{"formula": "RuTh3", "sg": "#62", "xc": "DFT (r2SCAN)", "enthalpy of formation [eV per atom]": -0.3}
{"formula": "RbLiSnO2", "sg": "C2/m", "xc": "hybrid DFT (HSE06)", "calculated lowest direct bandgap [eV]": 3.33, "bandgap calculated with spin–orbit coupling (SOC) [eV]": 2.86}
{"formula": "Ti2CF2 MXene", "xc": "DFT (r2SCAN)", "magnetization M [μ_B/atom]": 0.0}
{"formula": "Gd3AsS2", "sg": "#164", "xc": "r2SCAN+rVV10", "magnetization M [μ_B/atom]": 0.0}
{"formula": "SnTl2As2O6", "sg": "#164", "xc": "r2SCAN+rVV10", "mean atomic volume [Å³/atom]": 17}
{"formula": "GaY6Se4S", "sg": "#12", "xc": "r2SCAN+rVV10", "density [g/cm3]": 5.57, "ΔE vs. competing phases [meV per atom]": 9, "cohesive energy per atom [eV per atom]": 5.50, "DOS(E_F) [per eV per atom]": 0.35}
{"formula": "W2CuAl5", "sg": "P4/mmm", "xc": "r2SCAN+rVV10", "magnetization M [μ_B/atom]": 0.0}
{"formula": "tetragonal BiOBr", "case": "start: r²SCAN", "xc": "GW (G0W0@r2SCAN)", "calculated bandgap energy [eV]": 3.5, "measured": "optical gap 2.64 eV (tetragonal matlockite)"}
{"formula": "Bi8Al15MoAs8", "sg": "#5", "xc": "r2SCAN+rVV10", "bulk modulus B [GPa]": 58}
{"formula": "Zr3Sc2N4", "sg": "#71", "xc": "DFT (r2SCAN)", "weighted surface energy of the Wulff shape [J/m2]": 1.54, "surface area fraction of the dominant form on the equilibrium crystal shape [%]": 67.5, "flatness of the Wulff construction": 1.01, "Wulff shape elongation": 1.07, "degree of sphericity of the equilibrium crystal habit": 0.82, "formation energy of a 5-nanometer particle [eV per atom]": -1.658}
{"formula": "Hf6CO2", "sg": "#162", "case": "(0001) surface plane, slab: large", "xc": "DFT (r2SCAN)", "H adsorption energy (r2SCAN) [eV]": -1.03}
{"formula": "AlTi4N3", "sg": "P63/mmc", "xc": "phonons alone in r2SCAN, at 300 K", "electron λ_mfp (300 K, r2SCAN) [nm]": 12.7}
{"formula": "ordered Ta0.2Nb0.8C", "sg": "#71", "xc": "DFT (r2SCAN)", "density [g/cm3]": 9.06, "ΔE vs. competing phases [meV per atom]": 10, "cohesive energy per atom [eV per atom]": 7.82, "DOS(E_F) [per eV per atom]": 0.35}
{"formula": "IrCa3", "sg": "#62", "case": "(010) surface plane", "xc": "DFT (r2SCAN)", "γ_surf [J/m2]": 0.6}
{"formula": "chalcopyrite-type ZnSiP2", "xc": "hybrid DFT (HSE06)", "magnetization M [μ_B/atom]": 0.0}
{"formula": "La8MgIr24Ga15", "sg": "Cmm2", "case": "no spin", "xc": "DFT (r2SCAN)", "density [g/cm3]": 13.27, "cohesive energy per atom [eV per atom]": 5.87, "DOS(E_F) [per eV per atom]": 0.584}
{"formula": "Mo12InGd7O48", "sg": "#8", "xc": "DFT (r2SCAN)", "remark": "the magnetic order is undecided", "magnetization M [μ_B/atom]": 0.1}
{"formula": "SnMg56Si7N48", "sg": "#22", "xc": "DFT (r2SCAN)", "enthalpy of formation [eV per atom]": -0.9}
{"formula": "ZnWN2", "sg": "P63/mmc", "case": "neutral Zn vacancy", "xc": "r2SCAN with the RPA's correction", "RPA-corrected zinc vacancy formation energy [eV]": -0.40}
{"formula": "hexagonal GaInO3", "sg": "#194", "xc": "r2SCAN+rVV10", "magnetization M [μ_B/atom]": 0.0}
{"formula": "Sn3In3La2", "sg": "#47", "case": "(011) surface plane", "xc": "DFT (r2SCAN)", "γ_surf [J/m2]": 0.8}
{"formula": "TiGeO3", "sg": "#87", "xc": "hybrid DFT (HSE06)", "magnetization M [μ_B/atom]": 0.0}
{"formula": "Sn3Sr", "sg": "#166", "case": "face: (0 0 1)", "xc": "DFT (PBEsol)", "γ_(001) for the most stable termination [J/m2]": 0.45, "Φ_(001) (most stable termination) [eV]": 3.50}
{"formula": "Lu2Te3", "sg": "Fddd", "xc": "DFT (r2SCAN)", "mean atomic volume [Å³/atom]": 33}
{"formula": "HfTi4Te10", "sg": "C2/m", "case": "(001) surface, slab: large", "xc": "BEEF-vdW, on RPBE's structures", "BEEF-vdW hydrogen adsorption energy E_ads [eV]": 0.86}
{"formula": "Cd2TeS", "sg": "Pmc21", "xc": "hybrid DFT (HSE06)", "calculated lowest direct bandgap [eV]": 1.53}
{"formula": "TaTiC2", "sg": "#123", "case": "dilute limit of Se doping", "xc": "DFT (r2SCAN)", "solution energy of Se on the C site [eV]": 1.38, "solution energy of Se on the C site at saturation [eV]": 2.81, "change in supercell volume on replacing one carbon atom with selenium [Å³]": 13.3}
{"formula": "AlAg7", "sg": "#123", "xc": "DFT (r2SCAN)", "enthalpy of formation [eV per atom]": 0.0}
{"formula": "AlCo6Si", "sg": "#123", "case": "dilute limit of Ag doping", "xc": "DFT (r2SCAN)", "dissolution energy of silver [eV]": 1.60, "heat of solution of silver at its solubility limit [eV]": 1.60, "relaxation volume of the Ag solute [Å³]": 6.9}
{"formula": "BiAl2S4", "sg": "P4/nnc", "case": "(100) surface", "xc": "r2SCAN+rVV10", "γ_surf [J/m2]": 0.4}
{"formula": "In2RhLa", "sg": "#63", "xc": "DFT (r2SCAN)", "modulus of elasticity in shear [GPa]": 29, "Young's modulus (Y) [GPa]": 77}
{"formula": "ordered MgTe0.5Se0.5", "sg": "#160", "case": "V_Mg^{0} defect, Mg-rich", "xc": "r2SCAN+rVV10", "energy of formation [eV]": 4.2}